Computed values

[r2SCAN] tetragonal BaMg2RhH8 (P42/mmc) (remark: the crystal is unstable): ΔE for H2 release = 0.20 eV per molecule
[r2SCAN+rVV10] tetragonal Na2MgH4 (I4/mmm) (remark: the crystal is unstable): ΔE for H2 release = 0.85 eV per molecule
[r2SCAN] tetragonal K2NiH5 (P4/mmm) (remark: the crystal is unstable): ΔE for H2 release = 0.65 eV per molecule
[r2SCAN] tetragonal Cs2MgH4 (I4/mmm) (remark: the crystal is unstable): ΔE for H2 release = 0.95 eV per molecule
[r2SCAN] K3PtH5 (P4/mbm) (remark: the crystal is unstable): ΔE for H2 release = 1.09 eV per molecule
[r2SCAN] tetragonal Ca2Ce2H9 (I4/mmm) (remark: the crystal is unstable): ΔE for H2 release = 0.52 eV per molecule
[r2SCAN] Ba2Mg3H10 (C2/m): ΔE for H2 release = 0.93 eV per molecule, first-stage gravimetric H2 release capacity = 0.38 %
[r2SCAN] BaNiH4 (Cmcm) (remark: the crystal is unstable): ΔE for H2 release = 0.06 eV per molecule
[r2SCAN] tetragonal Rb3Mg2H7 (I4/mmm) (remark: the crystal is unstable): ΔE for H2 release = 0.99 eV per molecule
[r2SCAN] orthorhombic Rb2ZnH4 (Pnma): ΔE for H2 release = 1.09 eV per molecule, first-stage gravimetric H2 release capacity = 1.68 %
[r2SCAN] orthorhombic Li2MnH4 (Cmmm) (remark: the crystal is unstable): ΔE for H2 release = -0.21 eV per molecule
[r2SCAN] perovskite KMgH3: ΔE for H2 release = 1.13 eV per molecule, first-stage gravimetric H2 release capacity = 0.76 %